Simulation summary

crystal, system, functional, remark, result
"initially bare Si(100), with buckled dimers (p(2×2)), then modified (added Cl: 3.4 per nm²)", "recoil ejection of SiCl from the surface, kick along the outward normal to the group SiCl as a whole, which has 3 Si-Si bonds to the surface and whose Si lies 1.94 Å below the highest atom, 1.18 nm² cell at 0 K", r2SCAN+rVV10 on r2SCAN geometries, the same calculation in r2SCAN missed its lab check on differences between elements' cohesive energies, single-point removal energy of neutral SiCl with no geometry optimization 6.28 eV
"initially bare TiN(100), then modified (N replaced by 2 O: 5.6 per nm²)", "recoil ejection of O from the surface, O recoil perpendicular to and away from the surface, site 0.02 Å below the outermost atom, 2 O–Ti surface bonds, cell area 0.71 nm², 0 K", PBEsol on r2SCAN geometries, not checked against measurements, neutral O removal energy at frozen geometry 8.67 eV
"Si0.5Ge0.5(100), with OH on each dimer's Si and H on its Ge, on alternate sides of the row", "recoil ejection of H from the surface, outermost H coordinated to 1 O of the surface, kicked straight out along the normal, lateral cell area 1.22 nm², 0 K", r2SCAN meta-GGA, not checked against measurements, neutral H removal energy at frozen geometry 4.43 eV
bare Mo(110), "recoil ejection of Mo from the surface, kick along the outward normal to the Mo atom, which has 10 Mo-Mo bonds to the surface and is outermost, 0.84 nm² cell at 0 K", RPBE on r2SCAN geometries, the same calculation in r2SCAN missed its lab check on differences between elements' cohesive energies, neutral Mo removal energy at frozen geometry 7.08 eV
"AlN(10-10), with one F on each top Al and one H on each top N", "recoil ejection of NH from the surface, kick along the outward normal to the group NH as a whole, which has 3 N-Al bonds to the surface and whose N lies 1.60 Å below the highest atom, 0.93 nm² cell at 0 K", PBEsol on r2SCAN geometries, not checked against measurements, single-point removal energy of neutral NH with no geometry optimization 8.22 eV
amorphous SiO2 with 1.4 free OH groups per nm², "recoil ejection of O from the surface, O recoil perpendicular to and away from the surface, site 0.64 Å below the outermost atom, 2 O–Si surface bonds, cell area 1.45 nm², 0 K", r2SCAN+rVV10 on r2SCAN geometries, not checked against measurements; a learned potential made the glass, neutral O removal energy at frozen geometry 9.33 eV
Al(100) without adsorbates, "recoil ejection of Al from the surface, kick 50° from the outward normal at a random open azimuth to the Al atom, which has 8 Al-Al bonds to the surface and is outermost, 1.27 nm² cell at 0 K", PBEsol on r2SCAN geometries, the same calculation in r2SCAN missed its lab check on differences between elements' cohesive energies, neutral Al removal energy at frozen geometry 4.42 eV
β-Si3N4(0001) with 6.0 F and 6.0 NH per nm², "recoil ejection of NH from the surface, kick 50° from the outward normal at a random open azimuth to the group NH as a whole, which has 2 N-Si bonds to the surface and whose N lies 1.32 Å below the highest atom, 1.50 nm² cell at 0 K", r2SCAN meta-GGA, not checked against measurements, single-point removal energy of neutral NH with no geometry optimization 7.62 eV
bare NiO(100), "recoil ejection of O from the surface, kick along the outward normal to the O atom, which has 5 O-Ni bonds to the surface and is outermost, 1.38 nm² cell at 0 K", HSE06 on r2SCAN geometries, not checked against measurements, neutral O removal energy at frozen geometry 6.96 eV
"bare Ge(111), with adatoms and rest atoms (2×2)", "recoil ejection of Ge from the surface, kick along the outward normal to the Ge atom, which has 3 Ge-Ge bonds to the surface and lies 0.73 Å below the highest atom, 1.66 nm² cell at 0 K", r2SCAN meta-GGA, this method missed its lab check on differences between elements' cohesive energies, neutral Ge removal energy at frozen geometry 5.35 eV
two-dimensional MoSe2 monolayer, "recoil ejection of Se from the surface, selenium at the very top of the slab, attached through 3 Se–Mo bonds, recoiling perpendicularly outward, 0 K, 1.51 nm² cell", HSE06 on r2SCAN geometries, not checked against measurements, neutral Se removal energy at frozen geometry 5.69 eV
two-dimensional MoS2 monolayer, "recoil ejection of S from the surface, sulfur at the very top of the slab, attached through 3 S–Mo bonds, recoiling perpendicularly outward, 0 K, 1.40 nm² cell", r2SCAN meta-GGA, not checked against measurements, neutral S removal energy at frozen geometry 6.03 eV
pristine monoclinic HfO2(-111), "recoil ejection of O from the surface, O recoil perpendicular to and away from the surface, site 0.46 Å below the outermost atom, 3 O–Hf surface bonds, cell area 1.31 nm², 0 K", r2SCAN+rVV10 on r2SCAN geometries, not checked against measurements, neutral O removal energy at frozen geometry 9.79 eV
bare α-Al2O3(0001), "recoil ejection of Al from the surface, kick 25° from the outward normal at a random open azimuth to the Al atom, which has 3 Al-O bonds to the surface and is outermost, 1.37 nm² cell at 0 K", RPBE on r2SCAN geometries, not checked against measurements, neutral Al removal energy at frozen geometry 13.05 eV
bare rutile GeO2(110), "recoil ejection of O from the surface, kick along the outward normal to the O atom, which has 2 O-Ge bonds to the surface and is outermost, 1.07 nm² cell at 0 K", PBEsol on r2SCAN geometries, not checked against measurements, neutral O removal energy at frozen geometry 6.60 eV
O/W(110) at a coverage of 3.5 atoms/nm², "recoil ejection of O from the surface, oxygen at the very top of the slab, attached through 3 O–W bonds, recoiling perpendicularly outward, 0 K, 0.85 nm² cell", PBEsol on r2SCAN geometries, the same calculation in r2SCAN missed its lab check on differences between elements' cohesive energies, neutral O removal energy at frozen geometry 8.07 eV
bare α-MoO3(010), "recoil ejection of O from the surface, outermost O coordinated to 1 Mo of the surface, kicked straight out along the normal, lateral cell area 1.29 nm², 0 K", HSE06 on r2SCAN geometries, "not checked against measurements; may be a few % off, from the pseudopotentials", neutral O removal energy at frozen geometry 6.23 eV
two-dimensional WS2 monolayer, "recoil ejection of S from the surface, kick 25° from the outward normal at a random open azimuth to the S atom, which has 3 S-W bonds to the surface and is outermost, 1.39 nm² cell at 0 K", PBEsol on r2SCAN geometries, not checked against measurements, neutral S removal energy at frozen geometry 6.84 eV
"4H-SiC(0001), with one OH on each top Si atom", "recoil ejection of OH from the surface, surface-normal impulse toward the vacuum on all of OH, linked to the slab by 1 O–Si bond, its O located 0.41 Å below the uppermost atom, 0.98 nm² cell at 0 K", HSE06 on r2SCAN geometries, not checked against measurements, single-point removal energy of neutral OH with no geometry optimization 5.68 eV
Cl/Ru(0001) at a coverage of 1.3 atoms/nm², "recoil ejection of Cl from the surface, chlorine at the very top of the slab, attached through 3 Cl–Ru bonds, recoiling perpendicularly outward, 0 K, 0.76 nm² cell", r2SCAN meta-GGA, this method missed its lab check on differences between elements' cohesive energies, neutral Cl removal energy at frozen geometry 3.90 eV
rearranged form of bare β-Ga2O3(010), "recoil ejection of O from the surface, kick along the outward normal to the O atom, which has 2 O-Ga bonds to the surface and is outermost, 1.37 nm² cell at 0 K", r2SCAN meta-GGA, not checked against measurements, neutral O removal energy at frozen geometry 6.33 eV
Cl/Cu(111) at a coverage of 4.6 atoms/nm², "recoil ejection of Cl from the surface, chlorine at the very top of the slab, attached through 3 Cl–Cu bonds, recoiling perpendicularly outward, 0 K, 0.66 nm² cell", r2SCAN meta-GGA, this method missed its lab check on differences between elements' cohesive energies, neutral Cl removal energy at frozen geometry 3.46 eV
bare GaAs(110), "recoil ejection of As from the surface, kick along the outward normal to the As atom, which has 3 As-Ga bonds to the surface and is outermost, 1.35 nm² cell at 0 K", HSE06 on r2SCAN geometries, not checked against measurements, neutral As removal energy at frozen geometry 5.70 eV